| crystal | case | method | remark | result |
|---|---|---|---|---|
| Ru(0001), with a full layer of H in fcc hollows | recoil ejection of RuH from the surface, kick along the outward normal to the group RuH as a whole with ligands that it shared with its neighbours, which has 9 Ru-Ru, 2 Ru-H and 2 H-Ru bonds to the surface and whose Ru lies 1.04 Å below the highest atom, 1.01 nm² cell at 0 K, one trajectory after a recoil of 8.631 eV, the departing fragment being the kicked atoms with any ligands that hung on them, less any that have broken away | r2SCAN molecular dynamics | - | KE_⊥ of the departing fragment at 140.86 fs 0.73 eV; KE_⊥ of the departing fragment at 187.72 fs 0.53 eV |
| rearranged form of bare monoclinic HfO2(001), then modified (O replaced by 2 F: 11.4 per nm²) | recoil ejection of HfF from the surface, kick along the outward normal to the group HfF as a whole with ligands that it shared with its neighbours, which has 3 Hf-O, 3 Hf-F and 1 F-Hf bonds to the surface and whose Hf lies 1.41 Å below the highest atom, 1.06 nm² cell at 0 K, one trajectory after a recoil of 22.13 eV, the departing fragment being the kicked atoms with any ligands that hung on them, less any that have broken away | r2SCAN molecular dynamics | may be off, as the trajectory didn't conserve energy well | KE_⊥ of the departing fragment at 117.57 fs 4.01 eV; KE_⊥ of the departing fragment at 142.71 fs 4.24 eV; KE_⊥ of the departing fragment at 169.12 fs 2.45 eV; KE_⊥ of the departing fragment at 202.34 fs 2.26 eV; KE_⊥ of the departing fragment at 242 fs 2.03 eV; KE_⊥ of the departing fragment at 278.97 fs 1.62 eV |
| HF-modified a-InGaZnO₄ (3.4 HF per nm² added to the bare surface) | recoil ejection of InF from the surface, kick along the outward normal to the group InF as a whole, which has 4 In-O bonds to the surface and whose In lies 1.92 Å below the highest atom, 1.16 nm² cell at 0 K, one trajectory after a recoil of 13.99 eV, the departing fragment being the kicked atoms with any ligands that hung on them, less any that have broken away | r2SCAN molecular dynamics | a learned potential made the glass | KE_⊥ of the departing fragment at 119.8 fs 1.66 eV; KE_⊥ of the departing fragment at 157.3 fs 1.13 eV; KE_⊥ of the departing fragment at 196.3 fs 1.02 eV |
| hydrogen-terminated silicon (111) surface (one H per topmost atom) after replacing 5.2 hydrogen atoms per square nanometer with iodine | recoil ejection of SiI from the surface, kick along the outward normal to the group SiI as a whole, which has 3 Si-Si bonds to the surface and whose Si lies 2.45 Å below the highest atom, 1.15 nm² cell at 0 K, one trajectory after a recoil of 29.17 eV, the departing fragment being the kicked atoms with any ligands that hung on them, less any that have broken away | r2SCAN molecular dynamics | - | KE_⊥ of the departing fragment at 8.77 fs 28.31 eV; KE_⊥ of the departing fragment at 17.8 fs 26.26 eV; KE_⊥ of the departing fragment at 26.93 fs 24.13 eV; KE_⊥ of the departing fragment at 36.19 fs 22.74 eV; KE_⊥ of the departing fragment at 45.59 fs 21.86 eV; KE_⊥ of the departing fragment at 55.16 fs 21.08 eV |
| fluorinated rutile GeO2(110), with 5.6 terminal F and 5.6 bridging F per nm² | recoil ejection of Ge from the surface, kick along the outward normal to the Ge atom, which has 4 Ge-O and 2 Ge-F bonds to the surface and lies 1.96 Å below the highest atom, 1.07 nm² cell at 0 K, one trajectory after a recoil of 17.16 eV, the departing fragment being the kicked atoms with any ligands that hung on them, less any that have broken away | r2SCAN molecular dynamics | - | KE_⊥ of the departing fragment at 94.39 fs 3.61 eV; KE_⊥ of the departing fragment at 111.81 fs 3.02 eV; KE_⊥ of the departing fragment at 129.59 fs 1.27 eV |
| α-quartz SiO₂(0001) with 9.7 nm⁻² of geminal silanols and 0.7 nm⁻² of added HF | recoil ejection of SiF(OH) from the surface, kick along the outward normal to the group SiF(OH) as a whole, which has 2 Si-O bonds to the surface and whose Si lies 3.17 Å below the highest atom, 1.44 nm² cell at 0 K, one trajectory after a recoil of 18.82 eV, the departing fragment being the kicked atoms with any ligands that hung on them, less any that have broken away | r2SCAN molecular dynamics | may be off, as the trajectory didn't conserve energy well | KE_⊥ of the departing fragment at 138.2 fs 0.43 eV; KE_⊥ of the departing fragment at 175.55 fs 0.67 eV; KE_⊥ of the departing fragment at 218.84 fs 0.58 eV; KE_⊥ of the departing fragment at 251.13 fs 0.93 eV; KE_⊥ of the departing fragment at 281.71 fs 0.72 eV |
| initially clean Mo(110) surface with H at a coverage of 10.7 × 10¹⁴ cm⁻² | recoil ejection of MoH from the surface, kick along the outward normal to the group MoH as a whole with ligands that it shared with its neighbours, which has 10 Mo-Mo, 2 Mo-H and 2 H-Mo bonds to the surface and whose Mo lies 1.06 Å below the highest atom, 0.84 nm² cell at 0 K, one trajectory after a recoil of 8.915 eV, the departing fragment being the kicked atoms with any ligands that hung on them, less any that have broken away | r2SCAN molecular dynamics | - | KE_⊥ of the departing fragment at 132.98 fs 1.05 eV; KE_⊥ of the departing fragment at 170.59 fs 0.74 eV; KE_⊥ of the departing fragment at 207.7 fs 0.62 eV |